Calculated properties

Calculations on TaNb4VN6 (space group P4/mmm) (at p = 2.5 GPa) with PBEsol yield an atomic volume of 10.1 A^3/atom. With PBE+D3(BJ), we obtain for TiSnS4 (space group P3m1) an atomic volume of 20.6 A^3/atom. With LDA, we obtain for ScInN2 (space group P3m1) (biaxially strained by +3.6% in the (0001) plane) (remark: doubtful: it relaxed to a cell whose proportions differ from the given one's by over 8%) an atomic volume of 13.2 A^3/atom. With r²SCAN+rVV10, we obtain for InAl4Sb5 (space group R3m) (at p = 2 GPa) an atomic volume of 29.3 A^3/atom. With MACE-MPA-0 (machine-learned potential), we obtain for Na2OsO4 (space group P-62m) (biaxially strained by -2.4% in the (0001) plane) an atomic volume of 12.0 A^3/atom. Calculations on ZrWSi (space group P-62m) (at p = 3 GPa) with PET-MAD-S 1.6 (machine-learned potential) yield an atomic volume of 16.5 A^3/atom. With PBEsol, we obtain for TiTaW (space group Imma) (-1.2% uniaxial strain along [001]) an atomic volume of 16.6 A^3/atom. With revPBE+SOC, we obtain for SnPbGe2 (space group R3m) an atomic volume of 32.7 A^3/atom.